Simulation summary

* ZrMoWO8 in Cm, uniaxial strain ∥ [010]: +1.5%, transverse dimensions constant: GGA-PBEsol calculated direct gap E_g,dir 2.782 eV